compound & system & method & remark & result \\
\hline
(101) face of alpha-cristobalite SiO2 carrying 4.9 hydroxyls per square nanometre as single silanols & Cl atom (in CHCl3MoO2; bonded to Mo; Cl-Mo 2.29 Å; one of 2 alike) of the adsorbed product of the step O-MoCl4* + HCOOH → O-MoCl3(O2CH)* + HCl (earlier: MoCl5 binds at O-H and loses Cl as HCl), adsorbed at a surface density of 0.61 × 10¹⁴ per cm² & r²SCAN ΔSCF on r²SCAN+rVV10 geometries & not checked against measurements; the product may have lower forms & core-level Cl 2p3/2 binding-energy shift (relative to Cl bonded to H in gaseous HCl) -2.55 eV; initial-state part of the Cl 2p3/2 shift (relative to Cl bonded to H in gaseous HCl) 0.13 eV; final-state (screening) part of the Cl 2p3/2 shift (relative to Cl bonded to H in gaseous HCl) -2.68 eV \\
bare Mo(110) & Cl atom (bonded to 3 Mo of the surface) of the adsorbed product of the step TaCl5 → TaCl4* + Cl*, coverage 0.89 per nm² & PBEsol ΔSCF on r²SCAN+rVV10 geometries & not checked against measurements; the product may have lower forms & core-level Cl 2p3/2 binding-energy shift (relative to Cl bonded to Ta in gaseous TaCl5, the mean over its unlike such atoms, after adding the adsorbate-free surface's work function) -1.85 eV \\
clean (111) surface of iridium & Cl atom (bonded to 3 Ir of the surface) of reacted WCl6 (split into Cl5W (on Ir) and Cl (on Ir)), adsorbed at a surface density of 0.98 × 10¹⁴ per cm² & r²SCAN ΔSCF on r²SCAN+rVV10 geometries & not checked against measurements; other products may be lower & core-level Cl 2p3/2 binding-energy shift (relative to Cl bonded to W in gaseous WCl6, after adding the adsorbate-free surface's work function) -1.49 eV; initial-state part of the Cl 2p3/2 shift (relative to Cl bonded to W in gaseous WCl6, after adding the adsorbate-free surface's work function) 1.18 eV; final-state (screening) part of the Cl 2p3/2 shift (relative to Cl bonded to W in gaseous WCl6, after adding the adsorbate-free surface's work function) -2.67 eV \\